Q: What does transition-state theory on optB88-vdW//r²SCAN+rVV10 give for MoOF4 adsorbed on a full inhibitor layer of bis(dimethylamino)dimethylsilane (bound by SiMe2(NMe2)2 → SiC6H17N2* + ½ H2; 2.0 per nm²) on clean (110) surface of molybdenum (1.54 nm² of surface per supercell) (remark: not checked against measurements; the inhibitors move aside, over an unknown barrier; with estimated vibrations)?
A: The Arrhenius E_des for intact molecular desorption at 400 °C is 3.45 eV, the log10 of the molecular desorption rate constant in s⁻¹ at 250 °C is -16.1, the log10 of the molecular desorption rate constant in s⁻¹ at 400 °C is -8.6 and the log10 of the molecular desorption rate constant in s⁻¹ at 550 °C is -3.9.

Task: estimate the optB88-vdW//rev-vdW-DF2 result for SiCl2F2 adsorbed on Co/Si-terminated CoSi(100) (remark: the same calculation in rev-vdW-DF2 missed its lab check; an adsorbed state has a lower form, perhaps behind a barrier).
Answer: surface binding energy of the adsorbate, E_b (negative if bound) -0.58 eV and formation energy relative to HF(g), SiH4(g), HCl(g) and H2(g) -4.87 eV

Q: What does HSE06 on r²SCAN geometries give for an O atom (bonded to 2 Ga and 1 Zn; 3.45 Å from the defect) at interstitial H (charge -1; as H on metal; nearest metals In at 1.7 Å, Ga at 2.8 Å, Ga at 3.5 Å and Zn at 3.7 Å) in a-InGaZnO4 (low density, 4.75 g/cc) (remark: such values missed their lab check; a learned potential made the glass; usually not the lowest form at this charge)?
A: The oxygen-17 quadrupolar coupling C_Q is 5.03 MHz.

Q: What does r²SCAN give for θ-CuAl2(110) (Al-term.) + 1 O(ads) per cell (cut with its top layer 1.35 Å above the next (Al) layer, termination variant 1, 163 Å² surface cell) (remark: not checked against measurements)?
A: The k∥-conserving fraction of electron reflection is 0.81 and the fraction of electrons undergoing interband reflection is 0.23.